Computed values

With r²SCAN + a Boltzmann size-effect model, we obtain for tetragonal molybdenum monoboride (monocrystalline with (001) top facet, current flow in the plane of that facet and normal to [100], zero surface specularity) (remark: not checked against measurements; its bulk resistivity comes from a calculation that missed its lab check) a resistivity of a 5 nm wide square wire at 295 K of 30.1 μΩ cm, a resistivity of a 10 nm wide square wire at 295 K of 20.9 μΩ cm and a resistivity of a 20 nm wide square wire at 295 K of 16.2 μΩ cm. With DD-r²SCAN, we obtain for the Sc-Sc pair (Sc_Si–Sc_Si) in 4H-carborundum (Si_k–Si_k site pair, M(q = -1) = 1 μ_B, M(q = -2) = 0 μ_B) (remark: the pair isn't bound at some charges) a (-/2-) level relative to the valence band maximum of 1.10 eV and a (-/2-) level's depth below the conduction band minimum of 2.40 eV. With CCSD(T)//ωB97X-D3(BJ), we obtain for the gas-phase reaction MoH(O)2Cl + H2 → MoH2(O)2 + HCl (remark: the same calculation in ωB97M-V missed its lab check on transition metals' reaction enthalpies) a ΔH of reaction at 298 K of 142.0 kJ/mol. With HSE, we obtain for Be replacing Al in alpha-aluminum(III) oxide (spin state with total moment 3 μB for defect charge +2 and 2 μB for defect charge +1) (remark: the spin is unsure; from an extrapolated curve; such values missed their lab check) a structural relaxation energy of the q = +2 state from the atomic positions of the q = +1 state of 1.15 eV and a SHR in charge state +2, from the geometry of charge state +1 of 17. Calculations on adsorbed CH3C(CH3)NH on Al-terminated NiAl(100) with r²SCAN+rVV10//rev-vdW-DF2 (remark: the same calculation in rev-vdW-DF2 missed its lab check) yield an energy of adsorption (negative = exothermic) of -2.68 eV and a formation energy referenced to gas-phase CH4, NH3 and H2 of 0.84 eV. Calculations on oxygen vacancy near the interface of silicon (001) with SiO2 (5.9 Å into the amorphous SiO2 from interface 1, total charge 0, reaction: Si-Si + a free H atom → Si• + H-Si, or a bridge of H) with HSE (remark: one path at one site in one model; an end point may not be fully relaxed; may include a change elsewhere in the stack; not checked against measurements) yield a final-state energy referenced to the neutral site and a free hydrogen atom of -0.73 eV. Calculations on beryllium monoxide (BeO) [P63mc] (wurtzite-type crystal structure) with r²SCAN yield a unit-cell parameter a of 2.694 Å and a unit cell dimension c of 4.376 Å. Calculations on Ba replacing In in IGZO (ZnInGaO4) [R3m] (ordered cell, defect charge -1) with r²SCAN yield an off-center displacement of Ba of 0.35 Å. With HSE, we obtain for the C-Ge pair (C_O–Ge_Zr) in monoclinic zirconium(IV) oxide (lowest-energy configuration for each charge state) (remark: its two charges lie on unlike sites or axes; not checked against measurements) a (2+/2-) level relative to the valence band maximum of 3.34 eV, a linear pressure coefficient of ε(+2/-2) − E_VBM of -1 meV/GPa and a pressure coefficient of EC − ε(+2/-2) of -2 meV/GPa. Calculations on atomic H adsorbed on Al-terminated RuAl(100) precovered with 13.6 H per nm² (1.61 nm² cell) with RPBE//rev-vdW-DF2 (remark: the same calculation in rev-vdW-DF2 missed its lab check on clean surfaces; the clean surface's cell may differ in width) yield a change in adsorption energy relative to the clean surface (positive = weaker binding) of 0.02 eV. Calculations on monolayer AgLaP2Se6 in the CuInP2S6 structure (downward-pointing dipole, relaxed from a polar starting structure) with HSE06 on r²SCAN+rVV10 geometries (remark: not checked against measurements; another form is lower than the polar one) yield an out-of-plane dipole moment per unit area P_2D (positive upward) of -1.83 pC/m and an electrostatic potential jump across the slab, top minus bottom vacuum of -0.207 V. With r²SCAN, we obtain for interstitial Cl diffusion in tantalum aluminum carbide (Ta2AlC) [P63/mmc] (3D migration, highest saddle point, Cl with 3 Ta neighbours, host C atoms relaxed off-site) (remark: rough, from a coarse k-mesh) a relaxation volume ΔV_rel of 22.6 Å3. With transition-state theory on PBEsol with r²SCAN+rVV10's prefactor, we obtain for a single Bi adatom at a densely packed step edge of Pt(100) (remark: the same calculation in r2SCAN+rVV10 missed its lab check on barriers; the prefactor is assumed, and may be tenfold off) an exchange-mediated step-descent rate per path, 25 °C of 1.3e-13 s⁻¹, an exchange-mediated step-descent rate per path, 100 °C of 1.4e-08 s⁻¹, an exchange-mediated step-descent rate per path, 250 °C of 0.0083 s⁻¹ and an exchange-mediated step-descent rate per path, 400 °C of 13 s⁻¹. Calculations on Mn replacing B in boron nitride (BN) [F-43m] (charge 0, spin 2, about D2d symmetry, nucleus: B with 4 N at 1.56 Å, 3.62 Å from the atom with the most spin, mean of 6 alike) with r²SCAN on HSE06 geometries (remark: the ground state is unsure) yield a ¹¹B nuclear quadrupole coupling eQV_zz/h of -0.05 MHz and a local spin population from Voronoi analysis of 0.000 electrons. With ωB97M-V/C-PCM//B3LYP-D4, we obtain for Ta–O bond cleavage in TaO(OH)2-OTaO(OH)2 (a cluster model of Ta2O5) by H2O2 in aqueous solution with the reagent's O–O bond left intact (1 M etchant, 3 more waters treated explicitly, bond from the metal to the incoming group forms first) (remark: this method missed its lab check; the change with temperature is unreliable; the metal has fewer neighbors than in many solids, so may react far more easily than its film; the metal may hold too few waters; ωB97M-V's barriers on metals are below measured ones; forms with a further bridge, which can be much lower, were left out) a log10(k_Eyring/s⁻¹) per bond at 80 °C with 1 mol/L etchant of -1.8. With HISS, we obtain for As_Ga near the Al2O3/cation-terminated In0.5Ga0.5As(001) interface (distance into In0.5Ga0.5As from interface 1 of 0.6 Å, interface 1 being the upper (001) face of In0.5Ga0.5As with cation termination, against Al2O3, neighbours 2 As + 2 O) (remark: one site in one model; not converged with the cell's size; the same calculation in HSE06 missed its lab check) a defect transition level (+2/0) above EV of In0.5Ga0.5As of 0.58 eV. Calculations on a Zn atom (bonded to 4 O; 3.76 Å from the defect) at interstitial H (charge +1; as a hydroxyl; nearest metals Zn at 2.5 Å, Ga at 2.5 Å, Zn at 2.5 Å, Zn at 2.6 Å and Ga at 2.8 Å) in amorphous Ga-Zn-O with Ga:Zn = 1:1 with HSE06 on r²SCAN geometries (remark: such values missed their lab check; a learned potential made the glass; includes a lasting rearrangement of the glass) yield a zinc-67 quadrupolar coupling C_Q of -18.3 MHz. Calculations on an ordered monolayer of the sulfonic acid C12H26O3S (R-SO3H → RSO3* + ½ H2, R = dodecyl) on clean Ir(111) with optB88-vdW on rev-vdW-DF2 geometries (remark: not checked against measurements; a thicker slab probably binds a little more strongly; a small difference, which magnifies errors) yield an incremental reaction energy per added molecule (3.93 → 4.49 nm⁻², negative if exothermic) of -2.1 eV and an incremental reaction energy per added molecule (4.49 → 5.24 nm⁻², negative if exothermic) of -1.0 eV. Calculations on a Ga atom (bonded to 5 O; to 4 O without the defect; 3.61 Å from the defect) at interstitial H (charge -1; as H on metal; nearest metals Ga at 1.5 Å, Ga at 1.7 Å, Ga at 2.9 Å, In at 3.0 Å and In at 3.3 Å) in amorphous In-Ga-O with In:Ga = 1:1 with r²SCAN (remark: such values missed their lab check; a learned potential made the glass; usually not the lowest form at this charge; the sign means little, as η is near 1) yield a gallium-71 quadrupolar coupling C_Q of -14.3 MHz and a quadrupolar asymmetry parameter ηQ of 0.90. Calculations on N on O's site next to Sr on Hf's site in HfZrO4 [Pc] (polar orthorhombic phase, Hf and Zr in alternate (001) planes, charge 0, spin 1/2, on the O site with 2 Hf and 1 Zr at a mean 2.11 Å, about C1 symmetry, nucleus: O with 1 N at 1.38 Å, 2 Zr at 2.26 to 2.35 Å and 2 Hf at 2.37 to 2.64 Å, 1.38 Å from the atom with the most spin) with HSE yield a ¹⁷O A-tensor eigenvalue of smallest magnitude of 10.6 MHz, a ¹⁷O A-tensor eigenvalue of intermediate magnitude of 14.4 MHz, a largest-magnitude principal value of the ¹⁷O hyperfine tensor of -69.9 MHz and a core correction A1c to the ¹⁷O Fermi-contact hyperfine coupling of 21.0 MHz. Calculations on originally bare cubic-phase TaN(100) in which 7.8 N per nm² were replaced by 2 O apiece (0.77 nm² supercell) with r²SCAN+rVV10 (remark: a rebuilt layer, which a real surface needn't reach; from a provisional projection; r2SCAN+rVV10's magnetism here may be an artefact; the slab may be too thin; the starting surface has a lower form) yield a ⟨ICOHP⟩ of O–Ta bonds, added O bound to 2 Ta of -6.94 eV and an average O–Ta ICOBI of added O atoms coordinated to 2 Ta of 0.90. Calculations on Sc replacing Ti in anatase titanium(IV) oxide with r²SCAN with HSE06 band edges (remark: less sure for a partly filled d or f shell; the host's gap is unsure; this method missed its lab check) yield a (+/-) level relative to the valence band maximum of 0.73 eV and a (+/-) level's depth below the conduction band minimum of 2.90 eV. Calculations on the N-N pair (N_i–N_i) in aluminium nitride (AlN) (charge +1, spin 1/2, about C1 symmetry, nucleus: N with 2 N at 1.34 to 1.39 Å and 1 Al at 1.78 Å, part of the defect, 1.34 Å from the atom with the most spin) with r²SCAN on HSE06 geometries yield a ¹⁴N nuclear quadrupole coupling constant of 4.78 MHz and a local spin population from Voronoi analysis of 0.312 electrons. Calculations on the reaction Ni(tmeda)Cl2* + Al* → Ni(tmeda)Cl* + AlCl* on Ni(111) (tmeda: tetramethylethylenediamine) with optB88-vdW//rev-vdW-DF2 (remark: this method puts whole depositions too far uphill) yield a surface reaction energy ΔE, each adsorbate in its own cell of -1.66 eV. Calculations on a Zn atom (neighbours O at 1.96, 1.96, 1.96 and 2.03 Å; nearest metal In at 3.07 Å; 2.4 Å from the defect) at interstitial H (charge +1; as a hydroxyl; nearest metals Zn at 2.4 Å, In at 2.6 Å, In at 2.7 Å, In at 2.8 Å and Zn at 2.8 Å) in amorphous In-Zn-O with In:Zn = 5:1 with LAK ΔSCF on r²SCAN geometries (remark: not checked against measurements; a learned potential made the glass; without the cell's charged background, about 0.2 eV higher per unit of positive charge) yield a Zn 2p XPS binding energy shift vs. the mean over Zn atoms in the defect-free film of 0.29 eV. With HSE06 on r²SCAN geometries, we obtain for an O atom (bonded to 3 In; to 4 In without the defect; 2.71 Å from the defect) at interstitial H (charge -1; as a hydroxyl; nearest metals In at 2.6 Å, In at 2.7 Å, In at 2.7 Å, In at 2.8 Å and In at 2.9 Å) in non-crystalline In2O3 (remark: such values missed their lab check; a learned potential made the glass; it may ionize in a larger cell; metals trap two of the electrons, and in HSE06 such forms are almost never as stable as charge +1; includes a lasting rearrangement of the glass) a NQCC C_Q for ¹⁷O of 4.89 MHz. With HSE06 on r²SCAN geometries, we obtain for an O atom (bonded to 2 Ga and 1 Zn; 3.57 Å from the defect) at interstitial H (charge -1; as a hydroxyl; nearest metals Ga at 2.4 Å, Zn at 2.4 Å, In at 2.7 Å, Ga at 3.0 Å and Ga at 3.0 Å) in amorphous phase of In-Ga-Zn-O with 1:3:2 cation stoichiometry (remark: such values missed their lab check; a learned potential made the glass; metals trap two of the electrons, and in HSE06 such forms are almost never as stable as charge +1) a NQCC C_Q for ¹⁷O of 4.71 MHz. Calculations on an In atom (bonded to 6 O; 2.63 Å from the defect) at an O vacancy with one H 3.5 Å away (charge -1; as H on metal; the missing O was bonded to 1 In and 2 Ga; the metals nearest to the vacant site are In at 1.5 Å, Ga at 1.7 Å, In at 2.6 Å, Ga at 2.9 Å and Ga at 3.2 Å) in amorphous In-Ga-Zn oxide (In:Ga:Zn = 1:2:1) with r²SCAN (remark: such values missed their lab check, which had only other elements; a learned potential made the glass; metals trap two of the electrons, and in HSE06 such forms are almost never as stable as charge +1; the sign means little, as η is near 1) yield a ¹¹⁵In NQCC (C_Q) of 243 MHz and a quadrupolar asymmetry parameter ηQ of 0.91. Calculations on the reaction Si-O + HCl → Si-Cl + H-O of one molecule with one Si-O bond in amorphous Hf2Si2O5N2 (at one 1.61 Å bond picked for a low transition state, with the attacked Si bonded to 3 O and 1 N, and the leaving O to 2 Si at an angle of 176° to the bond, in the product) with r²SCAN+rVV10 (remark: a learned potential made the glass; the attacked bond doesn't fully break) yield a distance of the departing oxygen atom from the attacked silicon atom of 1.88 Å, a distance between the attacked Si and the Cl of the molecule of 2.13 Å, a distance between the attacking molecule's chlorine and the transferring hydrogen of 3.80 Å and an O(leaving)–H(transferred) distance of 1.06 Å. With rev-vdW-DF2, we obtain for Al(N(CH3)2)Cp adsorbed on Al-terminated Ni2Al3(10-11) an adsorption-induced work function shift Δφ for a surface area of 1.21 nm² per adsorbate of -0.34 eV and a highest-frequency harmonic mode of the adsorbate of 3070 cm⁻¹. With r²SCAN+rVV10, we obtain for one adsorbed Ir atom on a (110)-oriented Cu substrate compressed by 3% along both in-plane directions (remark: the adatom is metastable, as it's lower once it enters or rearranges the surface; the adatom is partly embedded, or the surface buckles under it) an adatom–surface-atom exchange energy of -0.315 eV. Calculations on a heterostructure of monolayer WSe2 on polar monolayer CuBiP2Se6 (2×2 overlayer on a 1×1 polar substrate strained to fit, Cu side up, substrate P↑ (toward WSe2)) with HSE06 on r²SCAN+rVV10 geometries (remark: not checked against measurements) yield a calculated Eg of 1.70 eV.